First-principles data

r2SCAN+rVV10 gives the reaction O-H* + Ru(tmm)(CO)3 → O-Ru(CO)3(tmm·H)* (Ru(tmm)(CO)3 = tricarbonyl(trimethylenemethane)ruthenium) at a full inhibitor layer of butylphosphonic acid (bound by BuPO3H2 + OH* → PC4H10O3* + H2O; 5.4 per nm²) on amorphous Al2O3 with 7.2 OH per nm² (1.11 nm² cell) (remark: not checked against measurements; a structure isn't fully relaxed; from a constrained structure, not a true saddle; one patch of a glass that a learned potential made; the reference layer relaxed to a lower form; the slab has a lower form) a transition-state energy (relative to the separated reactants) of 13.06 eV, an activation barrier (from the adsorbed state) of 13.64 eV and a shift of the transition-state energy by the inhibitor (inhibited less uninhibited surface, each at its best site) of 12.59 eV.
PBE0-D3(BJ)/SMD//B3LYP-D4 with 12 explicit outer waters predicts that the aqueous equilibrium [Ca(H2O)8]²⁺ + SO4²⁻ ⇌ [Ca(SO4)(H2O)5] + 3 H2O (ligand, in any protonation state: sulfate) (remark: the same calculation in ωB97M-V/SMD missed its lab check; the method's mean absolute error on like measurements is 2.2 log units) has a log10 of the binding constant at 25 °C of 5.9.
r2SCAN gives an O atom (of a hydroxyl; neighbours Zn at 1.91 Å (which has 4 O), Zn at 1.97 Å (3 O); H at 1.002 Å; 1.0 Å from the defect) at interstitial H (charge -1; as a hydroxyl; nearest metals Zn at 2.4 Å, Zn at 2.5 Å, Zn at 2.7 Å, In at 3.2 Å and Ga at 3.3 Å) in amorphous InGaZnO4 with a low mass density of 5.53 g cm⁻³ (remark: such values missed their lab check; a learned potential made the glass; it may ionize in a larger cell; metals trap two of the electrons, and in HSE06 such forms are almost never as stable as charge +1; includes a lasting rearrangement of the glass; the sign means little, as η is near 1) a quadrupole coupling C_Q of ¹⁷O of -3.75 MHz and a field-gradient asymmetry η of 0.91.
r2SCAN with HSE06 band edges + a polaron self-interaction correction predicts that the point defect Mg(i) in t-zirconium(IV) oxide (remark: a lower state may be missing) has a zero phonon line (hole capture at charge +1) of 5.02 eV, a relaxation energy (hole capture at charge +1) of 0.91 eV, a mean phonon energy (hole capture at charge +1) of 68 meV, a lower bound on the Huang Rhys factor (hole capture at charge +1) of 13.4, a classical barrier to nonradiative capture (hole capture at charge +1) of 4.64 eV and an emission width at 300 K (hole capture at charge +1) of 0.63 eV.
r2SCAN + T-matrix and Boltzmann transport gives O on As's site in zinc-blende AlAs (F-43m) (charge +1, O relaxed off the site, no free-carrier scattering, 1e20 defects/cm³, 300 K, relaxation-time approximation) (remark: this method missed its lab check on dopants that give free carriers; the defect's scattering is probably a little low) a phonon frequency (below which 50% of the heat is carried) of 1.5 THz and a phonon mean free path (below which 50% of the heat is carried) of 360 nm.
transition-state theory on r2SCAN+rVV10 predicts that the reaction Ru(PhEt)(Et-chd) → Ru(PhEt)* + Et-chd* (Ru(PhEt)(Et-chd) = (1-ethyl-1,4-cyclohexadiene)(ethylbenzene)ruthenium) at a full inhibitor layer of acetic acid (bound by AcOH → C2H3O2* + ½ H2; 7.6 per nm²), less one molecule per cell, on clean Ru(0001) surface (1.57 nm² slab cell, gas phase at 10 Pa) (remark: not checked against measurements; a surface atom is drawn up, over an unknown barrier; from a constrained structure, not a true saddle; the final products' energy is unknown; with estimated vibrations) has a log10 of the net rate per site in s⁻¹, ignoring competing reactions (150 °C) of -84.1, a log10 of the net rate per site in s⁻¹, ignoring competing reactions (250 °C) of -68.1 and a log10 of the net rate per site in s⁻¹, ignoring competing reactions (350 °C) of -57.1.
scalar-relativistic LDA gives an isolated neutral Mn–Ru atom pair (lowest-energy electronic solution found, head-on encounter, energy as E_CM) (remark: not checked against measurements) a distance of closest approach (at 1 eV) of 1.493 Å, a distance of closest approach (at 3 eV) of 1.446 Å, a distance of closest approach (at 10 eV) of 1.343 Å, a distance of closest approach (at 30 eV) of 1.198 Å, a distance of closest approach (at 100 eV) of 0.994 Å and a distance of closest approach (at 300 eV) of 0.795 Å.
HSE06 ΔSCF on r2SCAN geometries predicts that an O atom (of a hydroxyl; neighbours Ga at 1.92 Å (which has 5 O), Zn at 2.03 Å (5 O), In at 2.35 Å (4 O); H at 0.975 Å; 0.98 Å from the defect) at interstitial H (charge -1; as a hydroxyl; nearest metals Ga at 2.4 Å, Zn at 2.6 Å, Ga at 2.6 Å, Ga at 2.6 Å and In at 2.9 Å) in amorphous indium gallium zinc oxide with an atomic ratio of In:Ga:Zn = 2:1:1 (remark: a learned potential made the glass; the structure isn't a minimum in HSE06; metals trap two of the electrons, and in HSE06 such forms are almost never as stable as charge +1; includes a lasting rearrangement of the glass; without the cell's charged background, about 0.2 eV higher per unit of positive charge) has a core-level O 1s binding-energy shift (relative to its element's mean in the defect-free film) of 2.52 eV.
r2SCAN-D4/SMD//B3LYP-D4 gives the aqueous oxidation of the Si-Si bond of Si(SiH3)(NH2)(OH)-SiH3 (a cluster model of silicon with nitrogen) by H2O2 (reactants plus 3 explicit H2O, etchant conc. 1 M, multistep oxidative route) (remark: this method missed its lab check) a Gibbs energy barrier at 25 °C (largest rise from the reactants or any minimum reached first) of 38.6 kJ/mol and a log10 of the Eyring rate per bond in s⁻¹ (25 °C, 1 mol/L of etchant) of 6.0.
HSE06 gives interstitial O near the interface of amorphous Al2O3 on amorphous InGa3Zn2O8 (0.9 Å into the amorphous InGa3Zn2O8 from interface 2, bonded to 1 Al + 1 In + 1 O at charge +2, bonded to 1 Ga + 1 In + 1 Zn at charge -2, Fermi level at the VBM of amorphous InGa3Zn2O8, against O2 molecules) (remark: one site in one model; includes a wider rearrangement of the stack; the defect moves or rebonds away from this site; not converged with the cell's size; its depth differs with its charge; not checked against measurements) a formation energy (charge -1) of 3.13 eV and a formation energy (charge -2) of 4.24 eV.
PBEsol on rescaled r2SCAN geometries gives the point defect H(i) in Mo3Al (Pm-3n) (another low-lying interstitial site, hydrogen adjacent to 3 molybdenum and 1 aluminum atoms, 1.70 Å from the nearest molybdenum position in the perfect crystal) (remark: not checked against measurements) a relative energy (above r2SCAN's most stable site, which has H next to 3 Mo and 1 Al; without zero-point energy) of 0.20 eV.
r2SCAN molecular dynamics predicts that one impact of a neutral 25 eV Ar atom on amorphous SiO2 with 1.4 free OH per nm² (incident along the normal, aimed at a point 0.1 Å from the highest Si atom, on a line that passes 1.28 Å from O at the top and 1.96 Å from H 0.1 Å above the top, slab at 0 K, at the moment of the greatest force on the projectile) (remark: one trajectory, not a mean; a learned potential made the glass) has a force on the projectile of 33.9 eV/Å, a distance from the projectile to the nearest Si atom of 1.59 Å, a depth of the projectile (below the host's highest atom, negative above it) of -0.49 Å and a kinetic energy of the projectile of 5.20 eV.
r2SCAN gives Co substituting for Al at the coincidence interface of CoAl(110) with Si-terminated 3C-SiC(111) (1 antisite/0.90 nm², 8:11 surface-cell match, twist angle 12.4°, strain in SiC of 3.1% and -3.3%) (remark: not checked against measurements; an idealized interface, with no sites tried inside the SiC; the host has moments that may be an artifact; the interface was relaxed in a higher electronic state) a segregation energy from a substitutional site in bulk CoAl (negative if bound) (most stable site) of -0.90 eV.
LAK + defect scattering theory gives off-center H on Ni's site in NiAl (Pm-3m) (remark: not checked against measurements) a residual resistivity in the dilute limit of 5.53 μΩ cm per at.%.
rev-vdW-DF2 predicts that SiCl2F2 on the Ni/Si-terminated (111) surface of NiSi (remark: this method missed its lab check) has an adsorption energy (negative if bound) of -0.34 eV and a formation energy (against HF(g), SiH4(g), HCl(g) and H2(g)) of -4.47 eV.
r2SCAN-D4//ωB97X-D3(BJ) predicts that the gas-phase dissociative electron attachment e⁻ + Ti(NH2)(NMe2) → Ti(NH2)⁻ + NMe2 (remark: not checked against measurements; a structure keeps a stray imaginary mode) has a thermochemical threshold energy at 0 K of 3.01 eV.